DFT (r2SCAN) gives LaRu4P3 (P4/mmm) an electrons per atom (filled shells, La 5d) of 2.1, a band centre from the Fermi level (filled shells, La 5d) of -2.95 eV, an electrons per atom (filled shells, La 4f) of 0.2, a band centre from the Fermi level (filled shells, La 4f) of -1.77 eV, an electrons per atom (filled shells, Ru 4d) of 7.4 and a band centre from the Fermi level (filled shells, Ru 4d) of -2.68 eV.

DFT (r2SCAN) gives CoS₃Y (#62) an electrons per atom (filled shells, Y 4d) of 1.8, an electrons per atom (filled shells, Co 3d) of 7.7, a band centre from the valence band top (filled shells, Co 3d) of -2.22 eV, an electrons per atom (filled shells, S 3p) of 4.6 and a band centre from the valence band top (filled shells, S 3p) of -3.95 eV.

r2SCAN+U predicts that NaCu2CoF6 (P1) has an electrons per atom (filled shells, Cu 3d) of 9.5, a band centre from the Fermi level (filled shells, Cu 3d) of -1.71 eV, an electrons per atom (filled shells, Co 3d) of 7.1, a band centre from the Fermi level (filled shells, Co 3d) of -4.34 eV, an electrons per atom (filled shells, F 2p) of 5.7 and a band centre from the Fermi level (filled shells, F 2p) of -6.13 eV.

r2SCAN+U gives LaNiO₄ (#2) an electrons per atom (filled shells, La 5d) of 1.0, a band centre from the valence band top (filled shells, La 5d) of -3.05 eV, an electrons per atom (filled shells, La 4f) of 0.2, a band centre from the valence band top (filled shells, La 4f) of -1.86 eV, an electrons per atom (filled shells, Ni 3d) of 8.0 and a band centre from the valence band top (filled shells, Ni 3d) of -3.91 eV.

DFT (r2SCAN) gives HfScSi₄Zr₄ (#83) an electrons per atom (filled shells, Sc 3d) of 1.8, a band centre from the Fermi level (filled shells, Sc 3d) of -1.34 eV, an electrons per atom (filled shells, Hf 5d) of 3.1, a band centre from the Fermi level (filled shells, Hf 5d) of -1.61 eV, an electrons per atom (filled shells, Zr 4d) of 3.2 and a band centre from the Fermi level (filled shells, Zr 4d) of -1.92 eV.

DFT (r2SCAN) gives Al₁₀Fe₂La (#63) an electrons per atom (filled shells, Al 3p) of 2.2 and a band centre from the Fermi level (filled shells, Al 3p) of -4.02 eV.

DFT (r2SCAN) predicts that AmEuO₈V₂ (#119) has an electrons per atom (filled shells, Eu 5d) of 1.0, a band centre from the Fermi level (filled shells, Eu 5d) of -4.17 eV, an electrons per atom (filled shells, Eu 4f) of 6.3, a band centre from the Fermi level (filled shells, Eu 4f) of -1.10 eV, an electrons per atom (filled shells, Am 6d) of 1.2 and a band centre from the Fermi level (filled shells, Am 6d) of -4.33 eV.

DFT (r2SCAN) gives GaIn₄RhSc (#123) an electrons per atom (filled shells, Sc 3d) of 2.0, a band centre from the Fermi level (filled shells, Sc 3d) of -1.94 eV, an electrons per atom (filled shells, Rh 4d) of 8.5, a band centre from the Fermi level (filled shells, Rh 4d) of -2.67 eV, an electrons per atom (filled shells, In 5s) of 1.1 and a band centre from the Fermi level (filled shells, In 5s) of -6.09 eV.

DFT (r2SCAN) gives MgNiRuSn (#216) an electrons per atom (filled shells, Sn 5p) of 3.1 and a band centre from the Fermi level (filled shells, Sn 5p) of -4.28 eV.

DFT (r2SCAN) gives HfCoPdAl (F-43m) an electrons per atom (filled shells, Al 3p) of 2.5 and a band centre from the Fermi level (filled shells, Al 3p) of -3.35 eV.

DFT (r2SCAN) predicts that Ni6InAl (P4/mmm) has an electrons per atom (filled shells, Ni 3d) of 8.9, a band centre from the Fermi level (filled shells, Ni 3d) of -1.89 eV, an electrons per atom (filled shells, In 5s) of 1.3, a band centre from the Fermi level (filled shells, In 5s) of -6.67 eV, an electrons per atom (filled shells, In 5p) of 2.4 and a band centre from the Fermi level (filled shells, In 5p) of -4.11 eV.

r2SCAN+U predicts that Gd₆O₁₂Pu (#148) has an electrons per atom (filled shells, Gd 5d) of 1.2, a band centre from the valence band top (filled shells, Gd 5d) of -2.45 eV, an electrons per atom (filled shells, Gd 4f) of 7.1, a band centre from the valence band top (filled shells, Gd 4f) of -2.22 eV, an electrons per atom (filled shells, Pu 6d) of 1.6 and a band centre from the valence band top (filled shells, Pu 6d) of -3.62 eV.

DFT (r2SCAN) predicts that GePdRh (#216) has an electrons per atom (filled shells, Ge 4p) of 2.6 and a band centre from the Fermi level (filled shells, Ge 4p) of -4.16 eV.

DFT (r2SCAN) gives Y3Rh2Ga4 (C2/m) an electrons per atom (filled shells, Y 4d) of 2.0, a band centre from the Fermi level (filled shells, Y 4d) of -2.43 eV, an electrons per atom (filled shells, Rh 4d) of 8.4, a band centre from the Fermi level (filled shells, Rh 4d) of -2.34 eV, an electrons per atom (filled shells, Ga 4s) of 1.1 and a band centre from the Fermi level (filled shells, Ga 4s) of -6.63 eV.

DFT (r2SCAN) gives TaNiAs2 (P-3m1) an electrons per atom (filled shells, As 4p) of 3.6 and a band centre from the Fermi level (filled shells, As 4p) of -4.32 eV.

DFT (r2SCAN) predicts that Al₃CoHf₂ (#194) has an electrons per atom (filled shells, Hf 5d) of 3.1, a band centre from the Fermi level (filled shells, Hf 5d) of -1.85 eV, an electrons per atom (filled shells, Co 3d) of 7.8, a band centre from the Fermi level (filled shells, Co 3d) of -1.94 eV, an electrons per atom (filled shells, Al 3p) of 2.4 and a band centre from the Fermi level (filled shells, Al 3p) of -3.40 eV.